Simulation summary

Task: estimate the rev-vdW-DF2//r2SCAN+rVV10 result for the etch step (*Si)(*SiH)2SiH + HF(g) + H2O(g) → (*Si)(*SiH)SiHF + *SiH2 + H2O(g) (HF breaking the Si-Si chain bond, with H2O as the proton's relay) on H/Si(110) at a coverage of one H on every top-layer Si atom (1.25 nm² surface cell) (remark: r2SCAN+rVV10 missed its lab check on barriers; a lower path may exist).
Answer: activation barrier (from the adsorbed state) 1.86 eV, transition-state energy (relative to the separated reactants) 1.21 eV and reverse barrier (from the adsorbed products) 1.52 eV

Q: What does r2SCAN+rVV10 give for the reaction O-H* + Ir(EtCp)(cod) → O-Ir(cod)* + EtCpH (first ligand exchange; cod = 1,5-cyclooctadiene) on α-cristobalite SiO2(101) with 4.9 single silanols per nm² (1.63 nm² cell) (remark: this method missed its lab check on barriers; the saddle may be that of another motion)?
A: The activation barrier (from the adsorbed state) is 1.41 eV, the transition-state energy (relative to the separated reactants) is 0.47 eV, the reverse barrier (from the adsorbed products) is 0.54 eV and the overall barrier (largest rise from any state to a later one, desorption included) is 2.45 eV.

Task: estimate the rev-vdW-DF2//r2SCAN+rVV10 result for the reaction Cl* + H* → HCl(g) (recombinative desorption) at the two atoms of one dimer (Si-Cl and Si-H) on otherwise hydrogen-terminated silicon (001)-(2×1) with one antimony atom in the nearest equivalent top site not bonded to the reaction site (hydrogen-free antimony atom, 2.36 nm² lateral cell) (remark: r2SCAN+rVV10 missed its lab check on barriers; the saddle may be that of another motion).
Answer: activation barrier 2.57 eV, reverse barrier (from the adsorbed products) 0.05 eV and overall barrier (largest rise from any state to a later one, desorption included) 2.82 eV

Task: estimate the r2SCAN+rVV10 result for the reaction N-Zr(C5H5)(NMe2)2* + NH3 → N-Zr(C5H5)(NH2)(NMe2)* + HNMe2 (co-reactant's ligand exchange; following N-H* + ZrCp(NMe2)3 → N-Zr(C5H5)(NMe2)2* + HNMe2; the grafted Zr is bonded to one NH of the surface) on β-Si₃N₄(0001) bearing 6.0 NH₂ groups and 6.0 NH groups per nm² (1.50 nm² surface cell) (remark: this method missed its lab check on barriers).
Answer: activation barrier (from the adsorbed state) 0.75 eV, transition-state energy (relative to the separated reactants) 0.34 eV, reverse barrier (from the adsorbed products) 0.34 eV and overall barrier (largest rise from any state to a later one, desorption included) 0.75 eV